DD-RSH-CAM run on AlN, substitutional Pd impurity at the Al site (Pd_Al) finished: distance from the Pd atom to its nearest neighbour, N (charge -1) = 2.12 Å, displacement of the Pd atom from the lattice site (charge -1) = 0.06 Å, distance from the Pd atom to its nearest neighbour, N (charge -2) = 2.17 Å, displacement of the Pd atom from the lattice site (charge -2) = 0.23 Å, distance from the Pd atom to its nearest neighbour, N (charge -3) = 2.18 Å, displacement of the Pd atom from the lattice site (charge -3) = 0.37 Å
ωB97M-V/SMD//B3LYP-D4 run on the first intermediate in the aqueous cleavage of the Ge-Si bond of Ge(GeH3)2(OH)-SiH3 (a cluster model of SiGe) by OH⁻, 3 further explicit waters, etchant at 1 mol/L, associative path; at this point: adduct finished: Ge-Si Wiberg bond order (bond to the leaving group) = 0.96, intrinsic atomic orbital charge on the central Ge = 0.42 e, intrinsic atomic orbital charge on the leaving Si = 0.43 e
LAK on r2SCAN geometries run on amorphous In2O3, O atom (bonded to 3 In; 3.15 Å from the defect) at an O vacancy holding two H (charge 0; as two H on metals; the missing O was bonded to 4 In; nearest metals In at 1.8 Å, In at 2.4 Å, In at 2.5 Å, In at 3.1 Å and In at 3.7 Å) (remark: such values missed their lab check; a learned potential made the glass) finished: quadrupole coupling C_Q of ¹⁷O = 3.97 MHz
r²SCAN run on coincidence interface of Si-terminated CoSi2(111) with Al-terminated α-Al2O3(0001), near-coincidence 7:4 cell, rotated through 19.1°, Al2O3 layer under 4.5% and 4.5% in-plane strain (remark: this method missed its lab check; an idealized interface; the partner is strained, as a thick film wouldn't be) finished: work of adhesion = 0.72 J/m²
PBEsol ΔSCF on r2SCAN+rVV10 geometries run on SiO2 (amorphous, Si-CH3 coverage 4.1 nm⁻²), surface O atom (bonded to 2 Si; 2.8 Å below the adsorbate-free surface's top heavy atom) beside reacted hexafluorobutadiene (split into C5H3F5 (with CH3 from the slab, with no bond to the surface) and F (on Si)), adsorbate coverage of 0.69 per nm² (remark: its lab check passed, but had no case like this; one small patch, and a learned potential made the glass; other products may be lower) finished: core-level O 1s binding energy (from the vacuum level of the adsorbate-free surface, calibrated to one measured line) = 537.42 eV, core-level O 1s binding-energy shift (relative to the substrate's own line) = 0.11 eV
r2SCAN+rVV10 run on clean Au(111) surface, etch step CHF3(g) → CHF2 (on 1 Au) + F (on 2 Au) (CHF3 breaking its C-F bond), 1.16 nm² supercell (remark: a structure isn't fully relaxed) finished: F-C distance at the transition state (a bond that the reaction breaks) = 2.11 Å, lower bound on the transition state's imaginary frequency = 434 cm-1
r2SCAN+rVV10 run on initially bare Cu(110), after adsorbing 1.4 Cl per nm², reaction 1/2 Cl2(g) → Cl(surface), 0.72 nm² cell (remark: this method missed its lab check) finished: mean reaction energy (from zero up to this coverage) = -2.54 eV
GGA-PBEsol run on β-Si3N4(0001) functionalized with NH2 at 6.0/nm² and NH at 6.0/nm², band of the antisymmetric N-H stretch of weakly hydrogen-bonded NH2 bonded to Si (one mode per cell) at the reacting site before the step N-H* + SiH2I2 → N-SiH2I* + HI, 1.5 nm² surface cell (remark: such values missed their lab check in r2SCAN+rVV10) finished: harmonic wavenumber = 3509 cm-1
ωB97M-V without VV10//ωB97X-D3(BJ) run on gaseous Si(O)MeF, name: fluoro(methyl)oxosilicon (remark: not checked against measurements) finished: mean static electronic polarizability = 5.88 Å³
r²SCAN run on S substituting for Si at the Σ9 (221)[1-10] symmetric tilt grain boundary in fluorite CoSi2, solute coverage of 0.79 nm⁻² finished: shortest S-Co distance = 2.13 Å, shortest S-Si distance = 2.23 Å, Bader charge of the S solute = -0.91 e, expansion normal to the boundary, relative to the clean one = 0.00 Å
r2SCAN+rVV10 run on clean Ru(0001) surface, full inhibitor layer of aniline (bound by aniline → C6H6N* + ½ H2), 1.57 nm² supercell, coverage of 1.9 molecules/nm² finished: diameter of the widest opening once the most weakly held molecule is removed = 6.8 Å, fraction of the surface covered by the molecules' van der Waals spheres = 0.74, diameter of the widest opening = 3.6 Å, mean height of the molecules' top atoms above the surface = 2.6 Å
B3LYP-D4/C-PCM run on first intermediate in the aqueous cleavage of the Ge-Ge bond of GeH(GeH3)F-GeH3 (a cluster model of germanium) by HF2⁻, 3 further explicit waters, etchant at 1 mol/L, associative path; at this point: adduct finished: Ge-Ge distance (bond to the leaving group) = 2.439 Å
CCSD(T)//ωB97X-D3(BJ) run on gas-phase electron-impact dissociative ionization TaCl2(NH2) + e⁻ → NH2⁺ + TaCl2 + 2e⁻ (remark: not checked against measurements; a ground state's spin is unsure) finished: thermochemical threshold energy at 0 K = 15.52 eV
PBEsol with a finer k-mesh on r2SCAN+rVV10 geometries run on shorted MIM capacitor with a wurtzite AlN(0001) dielectric and Mo(110) electrodes, tFE = 8 cation layers, Mo (bcc) strained to the FE, abrupt interfaces, single domain (remark: the same calculation in r2SCAN+rVV10 missed its lab check; includes any change in the interface's bonding) finished: change in the electron barrier on polarization switching (pointing away from the electrode minus toward it) = -0.55 eV
HSE06 on r2SCAN geometries run on Te-doped Si (Fd-3m, 3.12 at.% substitutional Te, 1.5×10²¹ cm⁻³), without spin-orbit coupling, periodic arrangement of neutral dopant atoms, undoped bulk r2SCAN cell dimensions (remark: not checked against measurements) finished: spectral weight kept by the unfolded band (at the Fermi surface) = 64 %, share of the band on Te (at the Fermi surface) = 14 %, share of the band on the replaced atom before doping (at the Fermi surface) = 3.1 %
ωB97M-V/SMD//B3LYP-D4 run on the second transition state in the aqueous cleavage of the Sc-O bond of ScF2(H2O)-OSc(OH)2(H2O) (a cluster model of Sc2O3) by HF with H3O⁺, 3 further explicit waters, etchant at 1 mol/L, its parts already together, a path on which the metal first binds the new group; at this point: Sc-O breaks finished: Sc-O Wiberg bond order (bond to the leaving group) = 0.05, intrinsic atomic orbital charge on the central Sc = 1.51 e, intrinsic atomic orbital charge on the leaving O = -0.84 e
r2SCAN on r2SCAN+rVV10 geometries run on free-standing (10-11) film of 8 cation layers cut from hexagonal (P-3m1) La2O3, bare slab, Miller indices for a 3.9 × 3.9 × 6.1 Å cell (remark: not checked against measurements) finished: surface energy (mean of both faces) = 1.30 J/m2, energy relative to the bulk hexagonal (P-3m1) phase = 277.4 meV per cation, magnitude of the difference between its faces' vacuum levels = 0.01 eV
RPBE//r2SCAN+rVV10 run on Si(001)-(2×1) with H on the surrounding sites and one Sn atom in the nearest non-bonded equivalent top-layer site, reaction Si2H6(g) → SiH3* + SiH3* (dissociative adsorption) at the two atoms of one dimer (bare Si and bare Si), 2.36 nm² supercell (remark: r2SCAN+rVV10 missed its lab check on barriers) finished: activation barrier (from the adsorbed state) = 0.53 eV, transition-state energy (relative to the separated reactants) = 0.69 eV, reverse barrier = 2.55 eV, overall barrier (largest rise from any state to a later one) = 0.69 eV
r²SCAN run on amorphous In-Ga-Zn-O (In:Ga:Zn = 1:4:1), 13 O atoms (those within 4 Å of the defect) at an O vacancy holding one H (charge -1; as H on metal; the missing O was bonded to 3 Ga; nearest metals Ga at 1.5 Å, Ga at 1.6 Å, Ga at 2.1 Å, Ga at 2.7 Å and Ga at 3.4 Å) (remark: not checked against measurements; a learned potential made the glass; metals trap two of the electrons, and in HSE06 such forms are almost never as stable as charge +1; without the cell's charged background, about 0.2 eV higher per unit of positive charge) finished: mean initial-state O 1s binding-energy shift (relative to the same atoms without the defect) = -0.22 eV
transition-state theory on r2SCAN+rVV10 run on clean Mo(110) surface, bis(cyclopentadienyl)dihydridomolybdenum adsorbed on a full inhibitor layer of (dimethylamino)trimethylsilane (bound by SiMe3(NMe2) → SiC5H14N* + ½ H2; 2.0 per nm²), surface cell area 1.54 nm² (remark: not checked against measurements; it binds more strongly between the inhibitors; rates may be too high at low temperature; with estimated vibrations) finished: Arrhenius activation energy of molecular desorption (250 °C) = 0.53 eV, log10 of the prefactor of molecular desorption in s⁻¹ (250 °C) = 17.0, log10 of the rate constant of molecular desorption in s⁻¹ (150 °C) = 10.7, log10 of the rate constant of molecular desorption in s⁻¹ (250 °C) = 11.9, log10 of the rate constant of molecular desorption in s⁻¹ (350 °C) = 12.7
ωB97M-V//ωB97X-D3(BJ) run on gaseous SeOCl⁺, cation of: chlorooxoselenium finished: ground-state spin multiplicity = 1
HISS run on H_i in a-In-Zn-O (In:Zn = 1:3), realization no. 5 of the 153-atom cell (remark: a learned potential made the glass; not checked against measurements) finished: transition level below conduction band (+1/-1, between each charge's most stable site, counting only the hydride at -1) = -0.86 eV, transition level below conduction band (+1/-1, between each charge's most stable site) = -0.51 eV
r2SCAN + transition-state theory with r2SCAN vibrations run on Al3V [I4/mmm], substitutional Al on the V sublattice paired with a single V vacancy, TiAl3 prototype, Pearson symbol tI8 (remark: this method missed its lab check on diffusion in compounds; uses lower magnetic states in which it wasn't relaxed) finished: log10 of the defect's own diffusion coefficient in cm²/s at 300 °C (in the basal plane) = -36.0
r2SCAN on r2SCAN+rVV10 geometries run on amorphous Al2O3 surface at a coverage of 7.2 OH per nm², B atom (bonded to 3 C, and to O of the surface) of intact adsorbed BMe3, adsorbate coverage of 0.90 per nm² (remark: one small patch, and a learned potential made the glass; the surface is metastable, as it has a lower form) finished: Bader charge of B (ground state) = 2.03 e, Bader charge of B (with the core hole, counting its charge) = 0.42 e, adsorbate's gain of Bader electrons with the core hole (which overstates the charge transfer) = 0.32
transition-state theory on r2SCAN+rVV10 run on TiN (100), bare, reaction [C4H9S]* + TiCl4 → Cl* + [C4H9S]TiCl3* at a full inhibitor layer of butanethiol (bound by BuSH → C4H9S* + ½ H2; 5.6 per nm²), A = 1.78 nm², P = 10 Pa (remark: not checked against measurements; a higher saddle may lie on the way; from a constrained structure, not a true saddle; in the adsorbed product the ligand only bridges to the surface; other bonds change too; the product can fall back, so it assumes a further step that takes 1 s; the reference layer relaxed to a lower form; the top may be a constrained point on the way into the layer; with estimated vibrations) finished: log10 of the net rate per site in s⁻¹, ignoring competing reactions (150 °C) = -29.6, log10 of the net rate per site in s⁻¹, ignoring competing reactions (250 °C) = -26.1, log10 of the net rate per site in s⁻¹, ignoring competing reactions (350 °C) = -24.0
HSE06//r2SCAN+rVV10 run on Si0.5Ge0.5(100), with OH on each dimer's Si and H on its Ge, on alternate sides of the row, after replacing 2.4 OH per nm² by Cl, removal of one surface atom as SiCl(g), 1.23 nm² supercell (remark: not checked against measurements; an upper bound; one random arrangement of the alloy) finished: removal energy (at the easiest site found, with any ligands taken from the surface) = 5.52 eV
r2SCAN+rVV10//rev-vdW-DF2 run on surface reaction SiH2OC(CH3)(CHC(CH3)(O))_ads → acac_ads + SiH2_ads on Ir(111), acac: acetylacetonate (remark: the same calculation in rev-vdW-DF2 missed its lab check; a pose with a barely broken bond is lower; only an estimate, as no saddle converged; further bonds break past the saddle; the top lies below the separated reactants or products) finished: activation barrier from the adsorbed reactant = 0.06 eV
r2SCAN molecular dynamics run on single MoS2 sheet, one impact of a neutral 25 eV Ar atom, incident along the normal, on a line that passes 0.98 Å from S at the top and 1.12 Å from Mo 1.6 Å below the top, slab at 0 K, depths below the host's highest atom, negative above it (remark: one trajectory, not a mean) finished: kinetic energy of the slab (at 703.7 fs) = 6.08 eV
PBEsol ΔSCF on r2SCAN+rVV10 geometries run on bare amorphous InGaZnO4 substrate, surface O atom (bonded to Ga, and to Si of the adsorbate; 0.3 Å below the adsorbate-free surface's top heavy atom) beside reacted SiHCl3 (split into Cl2HSi (on O and Zn) and Cl (on Ga)), adsorbate coverage of 0.86 per nm² (remark: its lab check passed, but had no case like this; one small patch, and a learned potential made the glass; other products may be lower) finished: core-level O 1s binding energy (from the vacuum level of the adsorbate-free surface, calibrated to one measured line) = 537.33 eV, core-level O 1s binding-energy shift (relative to the substrate's own line) = 1.25 eV
r2SCAN ΔSCF run on O-enriched TiN(001)/monoclinic HfO2(010)/TiN(001) heterostructure (O excess of 3.7 nm⁻²), O atom (bonded to 1 Ti at 1.95 Å and 2 Hf at 2.12 to 2.21 Å; 3.1 Å from the defect's centre; 2.1 Å into the monoclinic HfO2(010) from the electrode's outer plane) at C on N's site (in the electrode's outer plane) in a stack (remark: atoms' shifts narrowly missed their lab check; one small model of the interface; the oxide's binding energies are probably too high) finished: core-level O 1s binding energy (from the Fermi level, calibrated to one measured line) = 530.30 eV
r²SCAN run on interstitial H in amorphous In-Ga-Zn oxide (In:Ga:Zn = 3:1:2), mean over O sites bonded to 3 In + 1 Ga (remark: a learned potential made the glass; not checked against measurements) finished: energy relative to the average O site (charge +1) = 0.16 eV
RPBE run on pseudomorphic Fe/Au(110) (remark: the same calculation in r2SCAN+rVV10 missed its lab check on wetting; two layers have merged into one denser, buckled layer; includes a change of the substrate itself; a form with a torn or sheared substrate is lower) finished: energy per atom to add monolayer 2 from the unstrained bulk metal = 0.75 eV